Calculated properties

Compound	Space group	Case	Theory	Remark	Result	lab value
orthorhombic Mg2GeO4 (magnesium orthogermanate)	Pbam, no. 55	-	DFT (PBEsol)	-	arithmetic mean of the Voigt and Reuss shear moduli 92.31 GPa; E_Hill 233.4 GPa; νH 0.265; longitudinal sound speed in the polycrystalline material 7.912 km/s; vt (polycrystal) 4.478 km/s; elastic-constant Debye temperature TD 698.9 K	Mg2GeO4 (olivine structure, Pnma): longitudinal speed of sound 7.4 km/s (polycrystal, bulk density 3.97 g/cm3), transverse speed of sound 4.22 km/s (polycrystal, bulk density 3.97 g/cm3); Mg2GeO4 (spinel, Fd-3m): shear modulus 110 GPa (single crystal, 298 K)
rhombohedral potassium sodium copper phosphide (KNa2Cu3P2)	R-3m, no. 166	neutral hydrogen in an interstitial position (H_i), supercell of 32 atoms	HSE06 hybrid DFT	-	computed width of the largest electronic gap close to EF 0.235 eV; computed occupied-unoccupied gap 0.000 eV	-
tetragonal barium calcium antimonide (BaCaSb)	P4/nmm, no. 129	(100) surface, film thickness 12.3 Å	DFT (PBEsol)	-	electron work function 2.70 eV	-
TiMo3S4Se4	P3m1	-	PBEsol+DMFT	-	highest long-lived on-site d-electron moment in the paramagnetic (PM) phase 0.016 μ_B; maximum instantaneous local moment of a d shell 1.747 μ_B	-
tetragonal Zr2RhNiCu2In2	P-4m2, no. 115	neutral nickel-on-copper antisite (Ni_Cu) (site 1 of 2), relative to the pure elements, supercell of 32 atoms	OFR2	doubtful: it includes the strain energy of another functional's geometry	defect formation enthalpy ΔHf -0.33 eV	-
orthorhombic CsPbIBr2 (cesium lead iodide dibromide)	Cmc2_1, no. 36	-	HSE06 hybrid DFT	doubtful: it includes the strain energy of another functional's geometry	ΔE_mix vs. Cmcm CsPbI3 and Cmcm CsPbBr3 -3.925 meV per atom	-
trigonal intermetallic La2Ir(10-10) surface	P-3m1, no. 164	film thickness 3.6 Å	HSE06 hybrid DFT	-	DOS near EF (about ±0.2 eV) 1.540 states/eV per atom	-
orthorhombic potassium sodium palladium selenide (KNaPdSe2)	Cmc2_1, no. 36	(110) surface, film thickness 10.7 Å	WC	doubtful: it includes the strain energy of another functional's geometry	surface energy 0.83 J m-2	-
tetragonal rhodium molybdenum oxide (Rh2MoO6)	P4_2/mnm, no. 136	(001) surface, film thickness 9.0 Å	DFT (PBEsol)	-	electron work function 4.41 eV	-
tetragonal potassium manganese iodide (K2MnI5)	I4mm, no. 107	(100) surface, film thickness 4.2 Å	HSE06 hybrid DFT	-	electron affinity χ 5.52 eV	-
rhombohedral vanadium nickel silicide (VNi2Si3)	R3m, no. 160	arsenic incorporated on the silicon sublattice (As_Si) (site 2 of 3), sublattice concentration 1/12	r2SCAN meta-GGA	-	DOS near EF (about ±0.4 eV) 0.499 states/eV per atom	-
rhombohedral intermetallic Pt3Ni5(11-20) surface	R3m, no. 160	film thickness 6.6 Å	DFT (PBEsol)	-	average nearest-neighbor distance 2.425 angstrom; geometric slab thickness excluding atomic radii 5.383 angstrom; shortest interatomic distance 2.300 angstrom	-
orthorhombic intermetallic FeCo5Ga6(001) surface	Immm, no. 71	film thickness 6.0 Å	HSE06 hybrid DFT	doubtful: it includes the strain energy of another functional's geometry	surface energy 0.41 J m-2	-
trigonal Sn2AsTe	P-3m1, no. 164	chlorine incorporated on the tellurium sublattice (Cl_Te) (site 2 of 2), sublattice concentration 1/9	N12	-	DOS near EF (about ±0.4 eV) 0.440 states/eV per atom	-
RbSrCl3	Pnma	-	SOGGA	doubtful	hole eff. mass (directional harmonic avg.) 1.628 mₑ	-
tetragonal intermetallic Mg2Y3(110) surface	P4/mmm, no. 123	film thickness 10.4 Å	r2SCAN meta-GGA	-	electron work function 3.38 eV	-